Computed values

r²SCAN+rVV10 run on Tm2MgSe4 spinel finished: NN Mg–Se separation = 2.58 Å, NN Tm–Se separation = 2.81 Å
DFT-r2SCAN run on Zr2CoP (space group No. 11) finished: NN Co–P separation = 2.32 Å, NN Zr–Co separation = 2.65 Å
r²SCAN+U run on Ba2YFeO6 (space group No. 225) finished: NN Fe–O separation = 1.88 Å, NN Y–O separation = 2.22 Å, NN Ba–O separation = 2.90 Å
r²SCAN+rVV10 run on Cd2SeS (space group P-4m2) finished: NN Cd–S separation = 2.55 Å, NN Cd–Se separation = 2.63 Å
r²SCAN+U+rVV10 run on Rb3Ti2Br9 (space group No. 36) finished: NN Ti–Br separation = 2.48 Å, NN Rb–Br separation = 3.58 Å
DFT-r2SCAN run on SnSi(PO4)2 (space group No. 12) finished: NN P–O separation = 1.51 Å, NN Si–O separation = 1.72 Å, NN Sn–O separation = 2.54 Å
DFT-r2SCAN run on YOF (space group No. 14) finished: NN Y–O separation = 2.23 Å, NN Y–F separation = 2.30 Å
DFT-r2SCAN run on LiScP2O7 (space group No. 4) finished: NN P–O separation = 1.50 Å, NN Li–O separation = 1.95 Å, NN Sc–O separation = 2.03 Å
r²SCAN+U run on perovskite DyCrO3 finished: NN Cr–O separation = 1.98 Å, NN Dy–O separation = 2.23 Å
r²SCAN+U run on O3-type KCrO2 finished: NN Cr–O separation = 2.04 Å, NN K–O separation = 2.64 Å
DFT-r2SCAN run on Mo2BC (space group No. 63) finished: NN B–B separation = 1.82 Å, NN Mo–C separation = 2.08 Å
DFT-r2SCAN run on α-Na2B12H12 finished: NN B–H separation = 1.20 Å, NN Na–H separation = 2.26 Å
DFT-r2SCAN run on Na4ReN3 (space group Cc) finished: NN Re–N separation = 1.79 Å, NN Na–N separation = 2.32 Å
DFT-r2SCAN run on ZrFeP (space group No. 62) finished: NN Fe–P separation = 2.37 Å, NN Zr–P separation = 2.66 Å
DFT-r2SCAN run on LiGaAs2O7 (space group C2) finished: NN As–O separation = 1.66 Å, NN Ga–O separation = 1.92 Å, NN Li–O separation = 2.02 Å
r²SCAN+U run on inverse trirutile Cr2MoO6 finished: NN Mo–O separation = 1.90 Å, NN Cr–O separation = 1.95 Å
r²SCAN+rVV10 run on TaS2 (space group No. 194) finished: NN Ta–S separation = 2.47 Å
DFT-r2SCAN run on YB2C (space group No. 55) finished: NN B–C separation = 1.60 Å, NN Y–C separation = 2.58 Å
DFT-r2SCAN run on orthorhombic La3Ni2O7 (space group No. 63) finished: NN Ni–O separation = 1.92 Å, NN La–O separation = 2.39 Å
DFT-r2SCAN run on CsVOF4 (space group No. 62) finished: NN V–O separation = 1.58 Å, NN V–F separation = 1.79 Å, NN Cs–F separation = 3.01 Å
DFT-r2SCAN run on spinel FeRh2S4 finished: NN Fe–S separation = 2.32 Å, NN Rh–S separation = 2.38 Å
r²SCAN+rVV10 run on WMo2S6 (space group No. 187) finished: NN Mo–S separation = 2.40 Å, NN W–S separation = 2.41 Å
DFT-r2SCAN run on RuAsP (space group Pmn21) finished: NN Ru–P separation = 2.35 Å, NN As–P separation = 2.37 Å
r²SCAN+rVV10 run on tetragonal BiOI (space group No. 129) finished: NN Bi–O separation = 2.34 Å, NN Bi–I separation = 3.37 Å
r²SCAN+rVV10 run on Ba2ZnHfS5 (space group No. 36) finished: NN Zn–S separation = 2.25 Å, NN Hf–S separation = 2.45 Å, NN Ba–S separation = 3.04 Å
DFT-r2SCAN run on BaIr4S8 (space group No. 12) finished: NN Ir–S separation = 2.27 Å, NN Ba–S separation = 3.14 Å
DFT-r2SCAN run on Zn3Sn2O7 (space group Cmc21) finished: NN Zn–O separation = 1.98 Å, NN Sn–O separation = 2.03 Å
r²SCAN+rVV10 run on W2Te3Se (space group No. 6) finished: NN W–Se separation = 2.52 Å, NN W–Te separation = 2.69 Å
r²SCAN+rVV10 run on K2CeCl6 (space group No. 12) finished: NN Ce–Cl separation = 2.61 Å, NN K–Cl separation = 3.12 Å
DFT-r2SCAN run on BaFe2S3 (space group No. 6) finished: NN Fe–S separation = 2.27 Å, NN Ba–S separation = 3.31 Å
r²SCAN+rVV10 run on BaTe2 (space group No. 140) finished: NN Te–Te separation = 2.79 Å, NN Ba–Te separation = 3.58 Å
r²SCAN+rVV10 run on Sr6SeS5 (space group No. 12) finished: NN Sr–S separation = 2.98 Å, NN Sr–Se separation = 3.07 Å